At the LDA level, Ba8NBi4F (space group C2/m, monoclinic) (uniaxially strained by +0.5% along [001]) shows a calculated minimum direct band gap of 0.236 eV.